Simulation summary

formula  system  theory  remark  change in E_ads with respect to the pristine surface (positive = less strongly bound) [eV]
HCOOH(ad) on a Rh(211) slab preloaded with 1.7 C5H4Et groups per nm²  slab cell with a surface area of 1.78 nm²  r2SCAN+rVV10//rev-vdW-DF2  the same calculation in rev-vdW-DF2 missed its lab check on clean surfaces; the slab's lower magnetic state isn't used; the clean surface's cell may differ in width  0.00
SiH4 adsorbed on Si-terminated C54-TiSi2(111) precovered with 10.3 CH3 per nm²  1.36 nm² cell  RPBE//rev-vdW-DF2  the same calculation in rev-vdW-DF2 missed its lab check on clean surfaces; the surface itself rearranges; a pose with a barely broken bond is lower; an adsorbed state may be short-lived; the layer has a lower arrangement that the search missed; may include a further rebuilding of the surface  0.01
Ru(chd) adsorbed on Ru(10-15) precovered with 13.3 O per nm²  1.35 nm² cell, chd: 1,3-cyclohexadiene  rev-vdW-DF2  this method missed its lab check on clean surfaces; the layer rearranges into a higher form than its reference, and a lower one may exist; the search may have missed a lower arrangement of the layer; it binds differently on the clean surface  1.57
SiH3CH3 adsorbed on Si-terminated NbSi2(10-12) precovered with 7.8 CH3 per nm²  1.53 nm² cell  optB88-vdW//rev-vdW-DF2  the same calculation in rev-vdW-DF2 missed its lab check on clean surfaces; the surface itself rearranges; may include a further rebuilding of the surface; it binds differently on the clean surface  0.31
CH2CH2I adsorbed on Ir(111) precovered with 1.9 (EtCp) per nm²  1.61 nm² cell  RPBE//rev-vdW-DF2  the same calculation in rev-vdW-DF2 missed its lab check on clean surfaces; the clean surface's cell may differ in width  0.29
SiH₃Cl on Si-terminated TaSi₂(101̄2) with 6.5 I atoms per nm² preadsorbed  slab cell with a surface area of 1.53 nm²  optB88-vdW//rev-vdW-DF2  the same calculation in rev-vdW-DF2 missed its lab check on clean surfaces; the surface itself rearranges; an adsorbed state may be short-lived; it may split as it lands; it binds differently on the clean surface  0.46
SiH₃N(CH₃)₂ adsorbate on the CoSi(100) slab with mixed Co–Si termination and a pre-existing adlayer of 4.3 PF₃ units per nm²  slab cell with a surface area of 1.17 nm²  RPBE//rev-vdW-DF2  the same calculation in rev-vdW-DF2 missed its lab check on clean surfaces; an adsorbed state may be short-lived; it may split as it lands  0.87
SiH₃CH₃ on O-precovered (13.4 O/nm²) Ru/Si-terminated CsCl-type RuSi(110)  slab cell with a surface area of 0.97 nm²  rev-vdW-DF2  this method missed its lab check on clean surfaces; the surface itself rearranges; the layer rearranges into a lower form than its reference; it may split as it lands; may include a further rebuilding of the surface; it binds differently on the clean surface  1.36